| Formula | Case | Functional | Remark | ⁶⁷Zn C_Q [MHz] | Quadrupole asymmetry parameter η |
|---|---|---|---|---|---|
| InGaZnO4 quenched into the amorphous state at 3 K ps⁻¹ | Zn atom (bonded to 4 O; 3.40 Å from the defect) at an O vacancy holding one H (charge -1; as H on metal; the missing O was bonded to 2 In, 1 Ga and 1 Zn; nearest metals In at 1.3 Å, In at 2.1 Å, Ga at 2.3 Å, Zn at 2.7 Å and Ga at 3.4 Å) | r2SCAN meta-GGA | such values missed their lab check; a learned potential made the glass; metals trap two of the electrons, and in HSE06 such forms are almost never as stable as charge +1 | 21.9 | 0.65 |